clean (110) surface of molybdenum, surface Mo atom (bonded to 10 Mo, and to 2 C and Mg of the adsorbate; 0.1 Å above the adsorbate-free surface's top heavy atom; one of 2 alike) beside intact adsorbed MgCp2, surface coverage 0.89 nm⁻²
functional: r2SCAN on r2SCAN+rVV10 geometries
remark: partly dissociated, with a bond stretched by over 18%
ground-state Bader charge of Mo: 0.13 e
Bader charge on Mo in the core-hole state, including the charge of the hole: -0.33 e
highest minus lowest initial-state Mo 3d5/2 core-level shift (CLS) among like atoms: 0.32 eV